Si(100) 2×1 with both atoms of every dimer bearing one Cl, etch step (*Si)SiCl3 + Cl(g) → *Si• + SiCl4(g) (Cl• breaking the last Si-Si back bond; once the site has reacted with 2 Cl2), 1.18 nm² cell by r²SCAN+rVV10 (remark: includes the strain of a crowded layer) => ZPE correction to Ea (from the adsorbed state) -0.01 eV
clean 2×1 two-atomic-layer Ge film on Si(001), reaction SiH4(g) → SiH3* + H* (dissociative adsorption) at the two atoms of one dimer (bare Ge and bare Ge), 2.36 nm² cell by r²SCAN+rVV10 => zero-point vibrational contribution to the activation energy out of the adsorbed precursor state -0.04 eV, zero-point energy correction to the transition-state energy relative to the separated reactants -0.01 eV, zero-point energy correction to the adsorption energy before reaction 0.03 eV, ZPE correction to the reaction energy, separated reactants → product 0.04 eV
amorphous SiO2 with 4.1 F per nm², ligand transfer F* + SiCl2(CH3)2 → Cl* + SiFCl(CH3)2, which hands Cl to a top Si atom (originally bonded to 3 O and 1 F), 1.45 nm² cell by r²SCAN+rVV10 (remark: one patch of a glass that a learned potential made) => ZPE correction to Ea (from the adsorbed state) -0.02 eV, zero-point energy correction to the transition-state energy, relative to the separated reactants 0.01 eV, zero-point correction to the adsorption energy before reaction 0.03 eV, ZPVE correction to ΔE_rxn (separated products relative to separated reactants) -0.01 eV
beta-Si3N4 (0001) surface, 6.0 NH2/nm² + 6.0 NH/nm², reaction N-Hf(NEtMe)3* + N2H4 → N-Hf(NEtMe)2(NHNH2)* + HNEtMe (co-reactant's ligand exchange; following N-H* + Hf(NEtMe)4 → N-Hf(NEtMe)3* + HNEtMe; the grafted Hf is bonded to one NH and one NH2 of the surface), 1.50 nm² cell by r²SCAN+rVV10 => zero-point vibrational contribution to the activation energy out of the adsorbed precursor state -0.16 eV, zero-point energy correction to the transition-state energy relative to the separated reactants -0.12 eV, zero-point energy correction to the adsorption energy before reaction 0.04 eV, ZPE(separated products) − ZPE(separated reactants) 0.00 eV